Simulation summary

Task: estimate the r²SCAN result for BaNiPdSb2 (barium nickel palladium antimonide) [I-4m2, No. 119].
Answer: Re(ε) at 633 nm -1.6 and imaginary part of the dielectric constant at a wavelength of 633 nm 11

Q: What does r²SCAN give for ordered Mg3.5Zn0.5Pd [P3m1, No. 156]?
A: The Re(ε) at 633 nm is -16 and the imaginary part of the dielectric constant at a wavelength of 633 nm is 18.

Q: What does r²SCAN give for ScPdSn intermetallic [P-62m, No. 189]?
A: The Re(ε) at 633 nm is 3.0 and the imaginary part of the dielectric constant at a wavelength of 633 nm is 17.

Task: estimate the r²SCAN result for La3Pt4Al7 intermetallic [C2/m, No. 12].
Answer: Re(ε) at 633 nm -7.5 and imaginary part of the dielectric constant at a wavelength of 633 nm 19

Task: estimate the r²SCAN result for HoVB4 (holmium vanadium boride) [Pbam, No. 55].
Answer: Re(ε) at 633 nm 5.6 and imaginary part of the dielectric constant at a wavelength of 633 nm 17

Task: estimate the r²SCAN result for Y2ZnSe (yttrium zinc selenide) [R-3m, No. 166].
Answer: Re(ε) at 633 nm -0.79 and imaginary part of the dielectric constant at a wavelength of 633 nm 12

Q: What does r²SCAN give for LaMg2AgAu4 intermetallic [R-3m, No. 166]?
A: The Re(ε) at 633 nm is -14 and the imaginary part of the dielectric constant at a wavelength of 633 nm is 24.

Task: estimate the r²SCAN result for BaRhAsF [P4/nmm, No. 129].
Answer: Re(ε) at 633 nm 11 and imaginary part of the dielectric constant at a wavelength of 633 nm 5.6

Task: estimate the r²SCAN result for Mg2AgSn intermetallic [P21/m, No. 11].
Answer: Re(ε) at 633 nm -5.8 and imaginary part of the dielectric constant at a wavelength of 633 nm 25

Task: estimate the r²SCAN result for SrMg2Ni2 intermetallic [I4/mmm, No. 139].
Answer: Re(ε) at 633 nm -7.4 and imaginary part of the dielectric constant at a wavelength of 633 nm 21

Task: estimate the r²SCAN result for Ba2MgPd3As4 [P-4m2].
Answer: Re(ε) at 633 nm -1.6 and imaginary part of the dielectric constant at a wavelength of 633 nm 5.2

Q: What does r2SCAN+rVV10 give for Y2SnAs (yttrium tin arsenide) [Cmcm, No. 63]?
A: The Re(ε) at 633 nm is 8.4 and the imaginary part of the dielectric constant at a wavelength of 633 nm is 9.9.

Q: What does r²SCAN give for Mg8Ga2Si (magnesium gallium silicide) [C2/m, No. 12]?
A: The Re(ε) at 633 nm is -11 and the imaginary part of the dielectric constant at a wavelength of 633 nm is 38.

Q: What does r²SCAN give for ScHf2Pd2 [P4/mbm]?
A: The Re(ε) at 633 nm is -6.7 and the imaginary part of the dielectric constant at a wavelength of 633 nm is 21.

Q: What does r²SCAN give for Ca3MgSn12 intermetallic [P4/mmm, No. 123]?
A: The Re(ε) at 633 nm is -34 and the imaginary part of the dielectric constant at a wavelength of 633 nm is 19.

Task: estimate the r²SCAN result for TaNiSi (tantalum nickel silicide) [P21/m, No. 11].
Answer: Re(ε) at 633 nm 8.4 and imaginary part of the dielectric constant at a wavelength of 633 nm 21